* OsCaBa₂O₆ [No. 225]: GGA-PBE lattice constant a 8.441 Å [observed: a = 8.319 Å (double perovskite)]
* CoNiSi2 [Pmm2]: r²SCAN net moment 0.1 μB per atom